DFT results

## BHN(C(CH3)(NCH3))(CH3) on Ru(10-15)
RPBE//rev-vdW-DF2 results
remark: the same calculation in rev-vdW-DF2 missed its lab check; a bond is so stretched that an adsorbate may be little more than its pieces
reaction energy of formation from gaseous BH3, NH3, CH4 and H2: 2.27 eV

## interstitial H near the a-ZrO2/a-SiO2 interface, 4.6 Å into the amorphous ZrO2 from interface 1, bonded to 1 O at charge +1, bonded to 3 Zr at charge -1, Fermi level at the VBM of amorphous ZrO2, against H2 molecules
HSE06 hybrid DFT results
remark: one site in one model; its depth differs with its charge; not checked against measurements
formation energy, charge state -1: 4.27 eV

## interstitial O in a-InGaZnO4 at a reduced density of 4.75 g/cm³, at a site where it rests at charge 0 as a peroxide ion, with O bonded to Ga at 1.91 Å, In at 2.21 Å, and O bonded to Zn at 2.06 Å, In at 2.22 Å, Fermi level at the conduction band minimum, against ½O2
HSE06 hybrid DFT results
remark: a learned potential made the glass; not checked against measurements, and a related check on crystals missed; a single hole may be bound too weakly; one site in one model; a lower form of another sort isn't counted
formation energy of the defect in the -1 charge state: -0.06 eV

## CH3CH(C)NCHCNC on the (111) surface of nickel
RPBE//rev-vdW-DF2 results
remark: the same calculation in rev-vdW-DF2 missed its lab check
formation energy relative to CH4(g), NH3(g) and H2(g): 11.01 eV

## adsorbed Al(C5H7O2)(CH3) on the mixed Al–Ni-terminated (110) facet of NiAl, acac: acetylacetonate
r²SCAN+rVV10//rev-vdW-DF2 results
remark: the same calculation in rev-vdW-DF2 missed its lab check
E_form using solid Al and CH4, H2O and H2 gases as references: 3.36 eV

## Rh(cod)Cp adsorbed on Rh(111) precovered with 7.6 O per nm², 1.57 nm² cell, cod: 1,5-cyclooctadiene
r²SCAN+rVV10//rev-vdW-DF2 results
remark: the same calculation in rev-vdW-DF2 missed its lab check on clean surfaces; the search may have missed a lower arrangement of the layer; the slab's lower magnetic state isn't used
formation energy (against Rh(cod)Cp(g)): -1.51 eV
change in adsorbate binding energy from the clean surface (positive = weakened, negative = strengthened): 0.42 eV

## C2 on the Mo/Si-terminated (110) surface of tetragonal MoSi2
RPBE//rev-vdW-DF2 results
remark: the same calculation in rev-vdW-DF2 missed its lab check
formation energy relative to CH4(g) and H2(g): 3.69 eV

## cyclo[C(CH2CH3)(SiCl)CHCHCHCH] adsorbed on Si-terminated IrSi(011) (axes b < a < c)
r²SCAN+rVV10//rev-vdW-DF2 results
remark: the same calculation in rev-vdW-DF2 missed its lab check
reaction energy of formation from gaseous CH4, SiH4, HCl and H2: 4.29 eV